First-principles data

We ran r2SCAN+rVV10 on alpha-sodium hydroxide [No. 63] and found that its volumetric mass density is 2.17 g/cm^3, its energy relative to competing phases is 12 meV atom⁻¹ and its cohesive energy is 3.56 eV/atom. In experiments on it, the density is 2.03 g/cm³ and the cohesive energy is 999.75 kJ/mol, or 3.4539 eV per atom (298 K).

When Sr2CaAl2As2P2 [No. 15] is calculated with r²SCAN, the net spin moment is 0.00 μ_B/atom.

We ran r2SCANh on Ba3GeO [Pnma] and found that its volume per atom is 31.1 Å^3/atom.

We ran r2SCAN+rVV10 on Hf2Ta5Ge2C6 [No. 164] and found that its weighted surface energy γ̄ (Wulff shape) is 1.72 J/m², its largest {hkl} Wulff area fraction is 51 %, its flatness of the crystal's equilibrium form is 2.19, its Wulff shape elongation is 1, its degree of sphericity of the equilibrium crystal habit is 0.78 and its formation energy at a particle size of 5 nm is -0.522 eV/atom.

We ran a calculation of effective masses (r2SCAN on HSE06's structure, without spin-orbit coupling) on silicon dicarbide (SiC2) [No. 92] and found that its DOS effective mass of electrons mde is 2.70 m_0, its hole DOS mass is 0.58 m_0, its avg. mh* is 0.57 m_0, its minimum interband spacing to the next-higher band over near-edge electron states is 0.13 eV, its effective electron mass mn* in the direction of lowest mass is 0.58 m_0 and its effective electron mass mn* in the direction of largest mass is 1.05 m_0.

When In6AlAs7 (indium aluminum arsenide) [No. 146] is calculated with DD-r2SCANH with spin-orbit coupling, the calculated bandgap is 0.73 eV.

When the Ta-W-Pt compound TaW2Pt [No. 129] is calculated with r²SCAN, the G is 124 GPa and the tensile modulus is 325 GPa.

When the (001) surface of CaIr2SiAs [P4/nmm] is calculated with r²SCAN, the WF is 5.19 eV.

We ran HSE on Cu2AlBS4 [No. 82] and found that its formation energy per atom is -0.71 eV/atom.

We ran r²SCAN on a (100) slab of Be2Sn3Se3S3Br4 [No. 10] and found that its surface energy γ is 0.24 J/m².

When CaGeO3 [I41/a] is calculated with r2SCAN, averaged at 300 K, over all directions, the avg. mh* is 7.80 m_0.

We ran r2SCAN+rVV10 on wurtzite zinc telluride [No. 186] and found that its formation energy per atom is -0.53 eV/atom. As measured, ZnTe (F-43m) has a formation enthalpy of -119.3 kJ/mol (298 K).